Simulation summary

Within r2SCAN, ZrNb5C5 (C2/m, #12) is found to have a net spin moment of 0.0 μB per atom.
Cu4TiTeSe3 (R3m, #160) was studied in HSE06, where its net spin moment equals 0.0 μB per atom.
C14 SrMg2 (P63/mmc, #194) was studied in r2SCAN, where its net spin moment equals 0.0 μB per atom.
Within r2SCAN+rVV10, K2BeSe2 (Ibam) is found to have a net spin moment of 0.0 μB per atom.
Fe4Ni3Cu (I4/mmm, #139) was studied in r2SCAN, where its net spin moment equals 1.7 μB per atom.
Within r2SCAN+rVV10, NaW2O4I4Cl (Cc, #9) is found to have a net spin moment of 0.0 μB per atom.
Within r2SCAN, Be2AlF7 (P312) is found to have a net spin moment of 0.0 μB per atom.
Within r2SCAN+rVV10, Cs2HgSiTe4 (C2/c, #15) is found to have a net spin moment of 0.0 μB per atom.
Within r2SCAN+U+rVV10, CuNi3O4 (P4122) is found to have a net spin moment of 0.0 μB per atom.
Within r2SCAN, CsAlSi16 (Fd-3m) is found to have a net spin moment of 0.0 μB per atom.
Ca2AgBi (Fm-3m, #225) was studied in r2SCAN+rVV10, where its net spin moment equals 0.0 μB per atom.
WMoO2S2 (Pmc21, #26) was studied in r2SCAN+rVV10, where its net spin moment equals 0.0 μB per atom.
TaFe2Ru9Ga2Al4 (P-1) was studied in r2SCAN, where its net spin moment equals 0.0 μB per atom.
ordered Mg0.5Zn0.5Te (P-4m2, #115) was studied in r2SCAN+rVV10, where its net spin moment equals 0.0 μB per atom.
Within r2SCAN, ordered Sn0.5Ge0.5O2 (I41/a, #88) is found to have a net spin moment of 0.0 μB per atom.
Within r2SCAN+rVV10, MgInTeI (R3m) is found to have a net spin moment of 0.0 μB per atom.
Within HSE06, CsTlZnSiTe4 (Fdd2, #43) is found to have a net spin moment of 0.0 μB per atom.
Ti2TaNb4 (R-3m, #166) was studied in r2SCAN, where its net spin moment equals 0.2 μB per atom.
Within r2SCAN, La2Sn2O5S2 (I4/mmm, #139) is found to have a net spin moment of 0.0 μB per atom.
Within r2SCAN+rVV10, CuSi4O8N2Cl (P21/m, #11) is found to have a net spin moment of 0.0 μB per atom.
NaAuSn2Cl6 (Pa-3, #205) was studied in r2SCAN, where its net spin moment equals 0.0 μB per atom.
HgCo2O4 (Fd-3m, #227) was studied in r2SCAN+U, where its net spin moment equals 0.0 μB per atom.
Within r2SCAN+rVV10, BeGa2GeN4 (I-4, #82) is found to have a net spin moment of 0.0 μB per atom.
rutile PtO2 (P42/mnm, #136) was studied in r2SCAN, where its net spin moment equals 0.0 μB per atom.